1. Rh2(acetylenedicarboxylate)(acetylenedicarboxylate)(tetrazine): PBE-D4 energy released on binding CF₄ 21.4 kJ mol⁻¹, energy released on binding NF₃ 17.5 kJ mol⁻¹, energy released on binding CHF₃ 33.4 kJ mol⁻¹, pore limiting diameter 5.8 Å